{"formula": "copper indium bromide CuInBr4", "sg": "I-4", "xc": "DFT (PBEsol)", "formation energy [eV/atom]": -0.8}
{"formula": "Sn3Se4", "sg": "C2/m", "xc": "DFT (PBEsol)", "formation energy [eV/atom]": -0.4}
{"formula": "CdBe7S5Se3", "sg": "P3m1", "xc": "HSE06 hybrid DFT", "remark": "doubtful: it includes the strain energy of another functional's geometry", "formation energy [eV/atom]": -1.0}
{"formula": "Nb2Re2Se5Te3", "sg": "P3m1", "xc": "GAM", "remark": "doubtful: it includes the strain energy of another functional's geometry", "formation energy [eV/atom]": 0.0}